* orthorhombic La4P3S (Cmmm): r²SCAN+rVV10 ε2^inter(3 eV) 6.1, ε2^inter(5 eV) 7.2
* trigonal Co-Pd compound Co2Pd (P-3m1): r2SCAN ε2^inter(0.5 eV) 80, ε2^inter(0.75 eV) 61, ε2^inter(1 eV) 57, ε2^inter(1.25 eV) 47, ε2^inter(1.5 eV) 38, ε2^inter(2 eV) 20
* tetragonal Hf4CO (I41md): r2SCAN ε2^inter(3 eV) 11, ε2^inter(5 eV) 8.8
* Ba2AgAu7 (P-4m2): r2SCAN ε2^inter(3 eV) 9.5, ε2^inter(5 eV) 5.2
* L12 HfPt3 (Pm-3m): r2SCAN ε2^inter(0.5 eV) 0.00, ε2^inter(0.75 eV) 0.07, ε2^inter(1 eV) 4.1, ε2^inter(1.25 eV) 14, ε2^inter(1.5 eV) 23, ε2^inter(2 eV) 42
* La2Pd4GaSn (P-3m1): r2SCAN ε2^inter(3 eV) 9.6, ε2^inter(5 eV) 7.8
* cubic Mn-Co-Pd-Al compound MnCoPdAl (F-43m): r2SCAN ε2^inter(3 eV) 12, ε2^inter(5 eV) 6.2
* cubic gold rhodium selenide (AuRh2Se4) (Fd-3m): r2SCAN ε2^inter(3 eV) 12, ε2^inter(5 eV) 6.2
* Mg2AuIn8 (P4/mmm): r2SCAN ε2^inter(3 eV) 4.8, ε2^inter(5 eV) 1.3
* monoclinic Ru2Te3Se (Pm): r²SCAN+rVV10 ε2^inter(3 eV) 16, ε2^inter(5 eV) 8.3
* orthorhombic Ca-Rh-Sn compound Ca4RhSn8 (Pmm2): r2SCAN ε2^inter(3 eV) 9.5, ε2^inter(5 eV) 5.4
* orthorhombic Zr-Fe-Co compound Zr3Fe2Co (Cmmm): r2SCAN ε2^inter(3 eV) 19, ε2^inter(5 eV) 12
* orthorhombic Sr-Au-Zn-In compound SrAuZn2In (Imm2): r2SCAN ε2^inter(3 eV) 7.1, ε2^inter(5 eV) 4.7
* AgAu2SiTe4 (I-42m): r²SCAN+rVV10 ε2^inter(3 eV) 8.7, ε2^inter(5 eV) 7.7
* tetragonal Ti2GeH (I4/mcm): r2SCAN ε2^inter(0.5 eV) 26, ε2^inter(0.75 eV) 25, ε2^inter(1 eV) 23, ε2^inter(1.25 eV) 25, ε2^inter(1.5 eV) 24, ε2^inter(2 eV) 19
* orthorhombic titanium gallium oxide (Ti3GaO) (Cmcm): r2SCAN ε2^inter(3 eV) 14, ε2^inter(5 eV) 8.1